DFT results

According to PET-OMAD-S (machine-learned potential), an atomically thin sheet of ordered GeSe0.75S0.25 has an E_mix (reference: GeSe and GeS sheets of the same type) of 3.520 meV atom⁻¹. At the PBEsol level, an atomically thin sheet of ordered GeSe0.5S0.5 (remark: doubtful: it includes the strain energy of another functional's geometry) shows an E_mix (reference: GeSe and GeS sheets of the same type) of 3.740 meV atom⁻¹.